First-principles data

Within harmonic transition-state theory on RPBE//rev-vdW-DF2, the reaction AlH* → Al* + H* on Al-terminated D023-ZrAl3(110) is found to have a lg(k_fwd/s⁻¹) at 200 °C of 9.0, a lg(k_fwd/s⁻¹) at 300 °C of 9.7, a lg(k_fwd/s⁻¹) at 400 °C of 10.2 and a log10 kb (s⁻¹ per site, unit coverages) at 300 °C of 8.1. Within harmonic transition-state theory on r²SCAN+rVV10//rev-vdW-DF2, the reaction Ni(acac)2* + H* → Ni(acac)* + Hacac* on Al-terminated NiAl(100) (Hacac: acetylacetone (enol), acac: acetylacetonate) (remark: the same calculation in rev-vdW-DF2 missed its lab check on barriers; the path may rise further; an H atom lies under the surface at this top, so a lower path may exist; the barrier may be far too high, as the path may not begin at the reactant's lowest pose; only an estimate, as no saddle converged) is found to have a log10 of the forward rate constant in site⁻¹ s⁻¹ at 200 °C and unit coverages of -15.6, a log10 of the forward rate constant in site⁻¹ s⁻¹ at 300 °C and unit coverages of -10.5, a log10 of the forward rate constant in site⁻¹ s⁻¹ at 400 °C and unit coverages of -7.0 and a log10 kb (s⁻¹ per site, unit coverages) at 300 °C of -8.4. Within harmonic transition-state theory on rev-vdW-DF2, the reaction HI* → H* + I* on Rh(111) precovered with 1.9 (Cp) per nm² (1.57 nm² cell) (remark: this method missed its lab check on clean surfaces' barriers; the saddle is mainly another motion than the bond's breaking) is found to have a lg(k_fwd/s⁻¹) at 200 °C of 12.2, a lg(k_fwd/s⁻¹) at 300 °C of 12.3, a lg(k_fwd/s⁻¹) at 400 °C of 12.3 and a log10 kb (s⁻¹ per site, unit coverages) at 300 °C of -4.9. dissociation of adsorbed SiH3N(CH3)2 into SiH2N(CH3)2* and H* on Si-terminated WSi2(112) (tetragonal phase) bearing 9.6 CO per nm² (lateral cell area: 1.24 nm²) was studied in harmonic transition-state theory on optB88-vdW//rev-vdW-DF2 (remark: the same calculation in rev-vdW-DF2 missed its lab check on clean surfaces' barriers; the surface itself rearranges; the layer rearranges into a lower form than its reference; an adsorbed state may be short-lived; the layer has a lower arrangement that the search missed; the barrier may be far too high, as the path may not begin at the reactant's lowest pose; the saddle has no imaginary mode on a rigid slab; counts from the reactant's rearranged layer; the search may have missed a lower arrangement of the layer; may include a further rebuilding of the surface; the layer is metastable; may be too fast, as any rise to the separated fragments isn't counted), where its lg(k_fwd/s⁻¹) at 200 °C equals 5.0, its lg(k_fwd/s⁻¹) at 300 °C equals 6.3 and its lg(k_fwd/s⁻¹) at 400 °C equals 7.3. NH3* dissociating to NH2* + H* on Ir(111) at 2.5 Me-amd/nm² (1.61 nm² cell, Me-amd: N,N'-dimethylacetamidinate) was studied in harmonic transition-state theory on optB88-vdW//rev-vdW-DF2 (remark: the same calculation in rev-vdW-DF2 missed its lab check on clean surfaces' barriers), where its lg(k_fwd/s⁻¹) at 200 °C equals 3.7, its lg(k_fwd/s⁻¹) at 300 °C equals 5.3, its lg(k_fwd/s⁻¹) at 400 °C equals 6.5 and its log10 kb (s⁻¹ per site, unit coverages) at 300 °C equals 6.3. Within harmonic transition-state theory on optB88-vdW//rev-vdW-DF2, the reaction Mo(N(CH3)2)4(NH)* + H* → Mo(N(CH3)2)3(NH)* + HN(CH3)2* on Mo/N-terminated β-Mo2N(001) (remark: the same calculation in rev-vdW-DF2 missed its lab check on barriers) is found to have a log10 of the forward rate constant in site⁻¹ s⁻¹ at 200 °C and unit coverages of -0.3, a log10 of the forward rate constant in site⁻¹ s⁻¹ at 300 °C and unit coverages of 2.2, a log10 of the forward rate constant in site⁻¹ s⁻¹ at 400 °C and unit coverages of 3.9 and a log10 kb (s⁻¹ per site, unit coverages) at 300 °C of -6.4. the dissociation of adsorbed CH3CH2OH into adsorbed CH3CHOH and H on I-precovered Mo(110) (5.3 I atoms per nm²) (lateral cell area: 1.12 nm²) was studied in harmonic transition-state theory on r²SCAN+rVV10//rev-vdW-DF2 (remark: the same calculation in rev-vdW-DF2 missed its lab check on clean surfaces' barriers; the layer rearranges into a higher form than its reference, and a lower one may exist; the barrier may be too high, as the path starts above the reactants' lowest state), where its lg(k_fwd/s⁻¹) at 200 °C equals 2.4, its lg(k_fwd/s⁻¹) at 300 °C equals 4.1, its lg(k_fwd/s⁻¹) at 400 °C equals 5.3 and its log10 kb (s⁻¹ per site, unit coverages) at 300 °C equals 7.3. *HCHO → *CH2 + *O on Ni2Al3(10-11) (Al-terminated) was studied in harmonic transition-state theory on RPBE//rev-vdW-DF2, where its lg(k_fwd/s⁻¹) at 200 °C equals 3.9, its lg(k_fwd/s⁻¹) at 300 °C equals 5.6, its lg(k_fwd/s⁻¹) at 400 °C equals 6.8, its log10 kb (s⁻¹ per site, unit coverages) at 300 °C equals -9.5 and its log10 of the reactive sticking coefficient at 300 °C equals 0.0. the reaction (CH3)2NNH2* → CH3N(CH2)NH2* + H* on Ru(0001) precovered with 3.1 Me-amd per nm² (1.59 nm² cell, Me-amd: N,N'-dimethylacetamidinate) was studied in harmonic transition-state theory on RPBE//rev-vdW-DF2 (remark: may be too fast, as any rise to the separated fragments isn't counted; the reactant is unbound in this method, so this means little), where its lg(k_fwd/s⁻¹) at 200 °C equals 5.7, its lg(k_fwd/s⁻¹) at 300 °C equals 6.9 and its lg(k_fwd/s⁻¹) at 400 °C equals 7.7. Within harmonic transition-state theory on r²SCAN+rVV10//rev-vdW-DF2, the reaction SiIN(C(CH3)(NCH3))(CH3)* → SiN(C(CH3)(NCH3))(CH3)* + I* on Co/Si-terminated CoSi2(110) (remark: the same calculation in rev-vdW-DF2 missed its lab check on barriers; the barrier may be too low, as DFT didn't follow the whole path) is found to have a lg(k_fwd/s⁻¹) at 200 °C of 9.2, a lg(k_fwd/s⁻¹) at 300 °C of 9.7, a lg(k_fwd/s⁻¹) at 400 °C of 10.1 and a log10 kb (s⁻¹ per site, unit coverages) at 300 °C of 0.5. Within harmonic transition-state theory on r²SCAN+rVV10//rev-vdW-DF2, the reaction Al(CH3)3Cl* → Al(CH3)2Cl* + CH3* on Ni(111) (remark: the same calculation in rev-vdW-DF2 missed its lab check on barriers; a bond is so stretched that an adsorbate may be little more than its pieces; only an estimate, as no saddle converged) is found to have a lg(k_fwd/s⁻¹) at 200 °C of 12.6, a lg(k_fwd/s⁻¹) at 300 °C of 12.6 and a lg(k_fwd/s⁻¹) at 400 °C of 12.6. Within harmonic transition-state theory on optB88-vdW//rev-vdW-DF2, *SiBr3CH3 → *SiBr2CH3 + *Br on Mo5Si3(110) (Si-terminated) (remark: the same calculation in rev-vdW-DF2 missed its lab check on barriers; an adsorbed state has a lower form, perhaps behind a barrier; DFT didn't follow the whole path) is found to have a lg(k_fwd/s⁻¹) at 200 °C of 8.3, a lg(k_fwd/s⁻¹) at 300 °C of 9.0 and a lg(k_fwd/s⁻¹) at 400 °C of 9.5.